First-principles data

Within rev-vdW-DF2, SnGeSb4Te8 (C2/m) (+2% biaxial strain in the (100) plane) (remark: doubtful: the gap is so narrow that the bands may be crossed or inverted) is found to have a computed energy band gap of 0.07 eV. NbMo (R-3m) (on the lattice of WMo) was studied in SCAN, where its electronic density of states near the Fermi level (within about 0.2 eV) equals 0.887 states/eV per atom. Li2O (Pn-3m) was studied in PBE+D3(BJ), where its computed energy band gap equals 2.80 eV. In experiments on Li2O (Fm-3m), the band gap is 8.0 eV (single crystal). Within DFT-LDA, Ni3PdGeSi3 (Pm) is found to have a crystallographic density Dx of 7.235 g cm⁻³, a ⟨dNN⟩ of 2.289 angstrom, a cell length a of 5.252 angstrom, a unit-cell parameter b of 3.357 angstrom, a cell length c of 5.720 angstrom and an angle β between the conventional lattice vectors a and c of 90.44 deg.